DFT results

crystal & space group & system & theory & remark & result \\
\hline
Sc6Zr2WC8 & C2/m & interstitial He & DFT (r2SCAN) & - & change in the cell's net magnetic moment due to a single helium interstitial 0.00 μ_B \\
BeGa$_{4}$P$_{4}$Se & Pmn2$_{1}$ & - & DFT (r2SCAN) & - & magnetic moment 0.00 μB/atom \\
BiMnSbS$_{4}$(023) & Cmc2$_{1}$ & - & r²SCAN+rVV10 & may be polar & surface energy per unit area 0.49 J/m² \\
BiHf$_{3}$Si$_{3}$BO$_{16}$(100) & P-4m2 & - & r²SCAN+rVV10 & - & surface energy per unit area 1.25 J/m² \\
BCN & Cc & - & hybrid DFT (HSE06) & - & cell volume per atom 10.8 Å³ per atom \\
CuZn14Al9V8N32 & P1 & - & DFT (r2SCAN) & - & formation enthalpy -0.88 eV per atom \\
In$_{2}$GaAlSb$_{4}$ (indium gallium aluminum antimonide) & I-4 & - & the study of doping limits (r²SCAN, against HSE06's band edges) & - & E$_{pin}$(p-type) − E$_{VBM}$ -0.63 eV; n-type Fermi-level pinning position below the conduction band edge -0.39 eV \\
Cu$_{6}$AuO$_{8}$ (copper gold oxide) & Immm & - & DFT (r2SCAN) & - & max. atomic moment 0.57 μ_B; μ$_{0M}$ 0.08 T; absolute spin polarisation at the Fermi level 47 %; energy change from FM to the most stable non-FM ordering -39 meV per magnetic atom \\